First-principles data

Compound, Theory, Remark, Result
interstitial H in a non-crystalline In-Ga-Zn mixed oxide (In:Ga:Zn = 2:2:1 by moles of metal), HSE06 (relaxed in HSE06), "a learned potential made the glass; the activation energy is too high, to judge by measurements", "standard deviation among samples of the long-range migration barrier measured from the deepest site, charge +1 0.15 eV"
interstitial H in a non-crystalline In-Ga-Zn mixed oxide (In:Ga:Zn = 4:1:1 by moles of metal), r2SCAN meta-GGA, "a learned potential made the glass; the activation energy is too high, to judge by measurements", "standard deviation among samples of the long-range migration barrier measured from the deepest site, charge +1 0.20 eV"
V_O in amorphous In-Zn-O (In:Zn = 1:3 at. ratio), r2SCAN meta-GGA, a learned potential made the glass; not checked against measurements, "standard deviation among samples of the long-range migration barrier measured from the deepest site, charge +2 0.19 eV"